First-principles data

Q: What does r2SCAN, averaged at 300 K give for Ag2 Ba1 Ge1 S4 (I-42m)?
A: The direction-averaged hole mass is 0.59 m0.

Task: estimate the r2SCAN, averaged at 300 K result for Ge2 O7 Pb2 Tl2 (P-3m1).
Answer: direction-averaged hole mass 2.02 m0

Q: What does r2SCAN, averaged at 300 K give for PbZr(AsO4)2 (C2/m)?
A: The direction-averaged hole mass is 1.75 m0.

Q: What does r2SCAN, averaged at 300 K give for Cr1 Ge1 S4 Tl1 (P2/m)?
A: The direction-averaged hole mass is 0.86 m0.

Task: estimate the a calculation of effective masses (r2SCAN on HSE06's structure, without spin-orbit coupling) result for O3 Pd1 Sr2 (Immm).
Answer: direction-averaged hole mass 1.72 m0, conduction-band density of states effective mass 2.13 m0, lightest principal electron mass 0.18 m0, electron effective mass in the heaviest direction 14.94 m0, splitting between the lowest and next conduction bands at the conduction band minimum 2.89 eV and hole DOS mass 6.36 m0

Q: What does r2SCAN+D4, averaged at 300 K give for Br1 Hg2 (C2/m)?
A: The direction-averaged hole mass is 0.29 m0.

Task: estimate the r2SCAN+rVV10, averaged at 300 K result for Se2 Tl1 Y1 (R3m).
Answer: direction-averaged hole mass 0.32 m0

Task: estimate the a calculation of effective masses (r2SCAN on HSE06's structure, without spin-orbit coupling) result for N2 S1 Th2 (P-3m1).
Answer: direction-averaged hole mass 0.98 m0, conduction-band density of states effective mass 0.71 m0, lightest principal electron mass 0.65 m0, electron effective mass in the heaviest direction 0.98 m0, splitting between the lowest and next conduction bands at the conduction band minimum 1.67 eV and density-of-states mass m<sub>d</sub>* for holes calculated with r2SCAN 2.68 m0

Q: What does r2SCAN, averaged at 300 K give for As1 Li1 Mn1 (R-3m)?
A: The direction-averaged hole mass is 0.48 m0.

Task: estimate the r2SCAN, averaged at 300 K result for marcasite-type iron diphosphide (Pnnm).
Answer: direction-averaged hole mass 2.187 m0

Q: What does r2SCAN, averaged at 300 K give for perovskite YGaO<sub>3</sub> (Pnma)?
A: The direction-averaged hole mass is 3.79 m0.

Q: What does a calculation of effective masses (r2SCAN on HSE06+D3's structure, without spin-orbit coupling) give for Ga3 In1 Te4 (R3m)?
A: The direction-averaged hole mass is 0.23 m0, the conduction-band density of states effective mass is 0.58 m0, the lightest principal electron mass is 0.24 m0, the electron effective mass in the heaviest direction is 0.25 m0, the splitting between the lowest and next conduction bands at the conduction band minimum is 0.51 eV and the hole DOS mass is 0.38 m0.

Q: What does r2SCAN+rVV10, averaged at 300 K give for Cl2 Nb1 O4 Ta1 (P2<sub>1</sub>/m)?
A: The direction-averaged hole mass is 2.54 m0.

Q: What does a calculation of effective masses (r2SCAN on HSE06's structure, without spin-orbit coupling) give for La1 O6 Sb1 Sn1 (R3)?
A: The direction-averaged hole mass is 2.17 m0, the conduction-band density of states effective mass is 0.43 m0, the lightest principal electron mass is 0.36 m0, the electron effective mass in the heaviest direction is 0.48 m0, the splitting between the lowest and next conduction bands at the conduction band minimum is 2.92 eV and the hole DOS mass is 4.65 m0.

Task: estimate the a calculation of effective masses (r2SCAN on HSE06's structure, without spin-orbit coupling) result for Ac1 Ga1 O3 (R-3c).
Answer: direction-averaged hole mass 1.31 m0, conduction-band density of states effective mass 0.33 m0, lightest principal electron mass 0.31 m0, electron effective mass in the heaviest direction 0.35 m0, splitting between the lowest and next conduction bands at the conduction band minimum 1.17 eV and hole DOS mass 6.76 m0

Task: estimate the r2SCAN+rVV10, averaged at 300 K result for Pb3SnSe3I2 (R3m).
Answer: direction-averaged hole mass 0.25 m0